rutile-type TiO2 with 1 Y and 1 V substituted on the Ti sublattice per 16-formula-unit cell, most stable arrangement identified, P1 cell fully relaxed at 0 GPa / r2SCAN+rVV10 (remark: not checked against measurements; the rutile cell can't hold a distortion that may lower it) / average Ti–ligand bond length: 1.951 Å / shortest bond distance involving titanium: 1.826 Å / effective coordination number of Ti: 5.8 / greatest distance of any Ti atom from its ideal site: 0.21 Å / average V–ligand bond length: 1.797 Å / shortest bond distance involving vanadium: 1.735 Å